{"formula": "As2 Ga3 In4 P5", "sg": "#160", "xc": "optPBE-vdW", "DOS near E_F (about ±0.4 eV) [states/eV per atom]": 0.458}
{"formula": "Mo8 Nb2 Ta1", "sg": "#12", "xc": "PBEsol", "DOS near E_F (about ±0.4 eV) [states/eV per atom]": 0.524, "Hill-averaged shear modulus G_H [GPa]": 110.8, "isotropic Young's modulus in the Voigt–Reuss–Hill (VRH) scheme [GPa]": 290.4, "VRH Poisson's ratio": 0.311, "v_L (polycrystal) [km/s]": 6.115, "polycrystalline transverse sound velocity [km/s]": 3.203}
{"formula": "Sc1 Ta1 Zn4", "sg": "#186", "xc": "PBEsol", "DOS near E_F (about ±0.4 eV) [states/eV per atom]": 0.955, "Hill-averaged shear modulus G_H [GPa]": 66.87, "isotropic Young's modulus in the Voigt–Reuss–Hill (VRH) scheme [GPa]": 170.3, "second-order elastic constant C11 [GPa]": 217.3, "second-order elastic constant C12 [GPa]": 82.64, "second-order elastic constant C13 [GPa]": 77.55}
{"formula": "Zr3PtNiAgAl3", "sg": "P-6", "xc": "vdW-DF2", "DOS near E_F (about ±0.4 eV) [states/eV per atom]": 0.619}